Simulation summary

Within transition-state theory on HSE06-D3(BJ)//r2SCAN+rVV10, the reaction [C2H5S2]* + MoO2Cl2 → Cl* + [C2H5S2]MoO2Cl at a full inhibitor layer of 1,2-ethanedithiol (bound by ethanedithiol + OH* → C2H5S2* + H2O; 2.7 per nm²) on amorphous Al2O3 film surface with an areal OH density of 7.2/nm² (1.11 nm² supercell, gas pressure 10 Pa) (remark: not checked against measurements; an unconfirmed saddle; in the adsorbed product the ligand only bridges to the surface; one patch of a glass that a learned potential made; the separated products may be too high; the slab has a lower form; with estimated vibrations) is found to have a log10 of the net rate per site in s⁻¹, ignoring competing reactions (250 °C) of 4.2, a log10 of the net rate per site in s⁻¹, ignoring competing reactions (400 °C) of 3.5 and a log10 of the net rate per site in s⁻¹, ignoring competing reactions (550 °C) of 2.7.

a vacuum-separated HfO2 (-111) slab containing 6 cation layers and constructed from the monoclinic structure (space group P21/c) (lutetium doping in the second cation plane, 2 Lu in place of Hf plus 1 O vacancy per 44 Å², bare surfaces) was studied in r2SCAN on r2SCAN+rVV10 geometries (remark: the same calculation in r2SCAN+rVV10 missed its lab check), where its segregation energy from the film's middle (negative if favorable) equals -0.152 eV per Lu.

tetragonal (P42/nmc) ZrO2 with La on 3.12% of the cation sites and Cl on 1.56% of the anion sites (stress-free, one quasi-random Zr31LaO63Cl cell) was studied in r2SCAN+rVV10 (remark: the tetragonal cell is distorted, and is tetragonal only on average), where its volume per cation site equals 34.67 Å³.

the aqueous conversion of [Ga(C2H4NO2)(H2O)4]²⁺ (octahedral, singlet, ligand bound by 1 O on N and 1 carbonyl O, protonated at amide N) to [Ga(C2H5NO2)(OH)(H2O)4]²⁺ (octahedral, singlet, ligand bound by 1 carbonyl O, protonated at O on N and amide N) (balanced by liquid water; ligand, in any protonation state: acetohydroxamate) was studied in ωB97M-V/SMD//B3LYP-D4 with no outer waters (remark: not checked against measurements), where its standard Gibbs energy change at 25 °C equals 30.9 kJ/mol.

Within rev-vdW-DF2, CCHCHCHC on Al/Sc-terminated Al3Sc(111) is found to have a net Bader charge on the adsorbate of -3.16 e, a work function change on adsorption (one adsorbate per 1.16 nm²) of -0.21 eV and a highest harmonic wavenumber of the adsorbate of 3068 cm-1.

gaseous Ru(MeCp) (name: (methylcyclopentadienyl)ruthenium) was studied in binary-encounter-Bethe (BEB) theory on Hartree-Fock orbitals with an ωB97M-V threshold (remark: not checked against measurements; Hartree-Fock's electronic state may differ from DFT's), where its total electron-impact ionization cross section at 8 eV equals 0.517 Å², its total electron-impact ionization cross section at 10 eV equals 1.47 Å², its total electron-impact ionization cross section at 12 eV equals 2.90 Å², its total electron-impact ionization cross section at 15 eV equals 5.16 Å², its total electron-impact ionization cross section at 20 eV equals 9.34 Å² and its total electron-impact ionization cross section at 30 eV equals 15.2 Å².

ε-NiIn (P6/mmm) was studied in TASK (remark: not checked against measurements), where its ballistic conductance per area (across the (0001) plane) equals 0.918 ×10¹⁵ S/m², its ballistic conductance per area (across the (10-10) plane) equals 0.333 ×10¹⁵ S/m², its ballistic conductance per area (across the (11-20) plane) equals 0.337 ×10¹⁵ S/m², its ballistic conductance per area (across the (10-11) plane) equals 0.714 ×10¹⁵ S/m² and its ballistic conductance per area (mean over all planes) equals 0.570 ×10¹⁵ S/m².

The reaction Be (adatom) + Al (top layer) → Be (top layer) + Al (adatom) (an adatom's exchange into the top layer) on clean AlN(10-10) (1.23 nm² cell) was studied in HSE06-D3(BJ)//r2SCAN+rVV10 (remark: not checked against measurements), where its activation barrier equals 1.12 eV and its reverse barrier equals 1.67 eV.

Within transition-state theory with Eckart tunneling on r2SCAN-D4//ωB97X-D3(BJ), the gas-phase reaction Ru(C2H5)Cp(CO)2 + SiF(OSiH3)3 → RuCpF(CO)2 + Si(OSiH3)3(CH2CH3) (second reactant: a molecular model of a fluoride; surface modeled: silica) (remark: not checked against measurements; part of the path wasn't followed, so the barrier may be higher) is found to have a log10 of the rate constant in cm³ molecule⁻¹ s⁻¹ (100 °C, high-pressure limit) of -45.3, a log10 of the rate constant in cm³ molecule⁻¹ s⁻¹ (200 °C, high-pressure limit) of -39.3, a log10 of the rate constant in cm³ molecule⁻¹ s⁻¹ (300 °C, high-pressure limit) of -35.4 and a log10 of the rate constant in cm³ molecule⁻¹ s⁻¹ (400 °C, high-pressure limit) of -32.6.

C1 Pb1 Ti2 (P6_3/mmc) (after r2SCAN structural relaxation) was studied in hybrid DFT (HSE06), where its ballistic conductance per area (across the (0001) plane) equals 0.279 ×10¹⁵ S/m², its ballistic conductance per area (across the (10-10) plane) equals 0.698 ×10¹⁵ S/m², its ballistic conductance per area (across the (11-20) plane) equals 0.695 ×10¹⁵ S/m² and its ballistic conductance per area (across the (10-11) plane) equals 0.692 ×10¹⁵ S/m².

the gas-phase silylation RhCl(CO)2 + SiH2Cl2 → Rh(SiHCl2)(CO)2 + HCl was studied in PW6B95-D3(BJ)//ωB97X-D3(BJ) (remark: not checked against measurements; a lower saddle may exist), where its transition-state enthalpy at 298 K (relative to the separated reactants, singlet path, step 2 of 2) equals 1.9 kJ/mol.

Mg_Ga–V_Ga in gallium nitride (charge -1, spin 3/2, about C1 symmetry, nucleus: Ga with 4 N at 1.93 to 1.95 Å, 3.85 Å from the atom with the most spin) was studied in PBEsol on HSE06 geometries, where its quadrupole coupling eQVzz/h of ⁶⁹Ga equals 10.4 MHz and its net spin on the atom (in its Voronoi cell) equals -0.001 electrons.

a three-coordinate Ge site (all three neighbors Si) close to the interface in SiO2-covered unstrained Si0.75Ge0.25(001) (0.5 Å into the Si0.75Ge0.25 from interface 2, total charge 0, reaction: Ge• + H2 → Ge-H + H) was studied in HSE06 + transition-state theory with a kT/h prefactor (remark: one path at one site in one model; this method missed its lab check), where its log10 of the zero-point-corrected forward rate per second (at 125 °C) equals -3.7 and its log10 of the zero-point-corrected forward rate per second (at 400 °C) equals 3.3.

Within PBE0-D3(BJ)//ωB97X-D3(BJ), the gas-phase ion-pair dissociation e⁻ + CFCl3 → CFCl2⁺ + Cl⁻ + e⁻ (remark: not checked against measurements) is found to have a thermochemical threshold energy at 0 K of 7.80 eV.

the gas-phase reaction HfEt4 + NH3 → HfEt3(NH2) + C2H6 was studied in ωB97M-V//PBE0-D3(BJ) (remark: not checked against measurements), where its reaction enthalpy at 298 K equals -126.4 kJ/mol, its Gibbs energy of reaction at 298 K and 1 bar equals -129 kJ/mol, its Gibbs energy of reaction at 500 K and 1 bar equals -132 kJ/mol and its Gibbs energy of reaction at 700 K and 1 bar equals -136 kJ/mol.

the gas-phase dissociative electron attachment e⁻ + SiPhF3 → SiF3 + Ph⁻ was studied in ωB97M-V//ωB97X-D3(BJ) (remark: not checked against measurements), where its thermochemical threshold energy at 0 K equals 3.65 eV.